{"compound": "Cd1 N2 Si1", "space_group": "Pna2_1", "method": "an optimally tuned hybrid (PBE-based, with a spin-orbit correction)", "calculated excess of the least direct gap over the band gap, by the optimally tuned hybrid [eV]": 0.53}
{"compound": "H2 O2 Zn2", "space_group": "Cmc2_1", "method": "an optimally tuned hybrid (PBE-based, with a spin-orbit correction)", "calculated excess of the least direct gap over the band gap, by the optimally tuned hybrid [eV]": 0.02}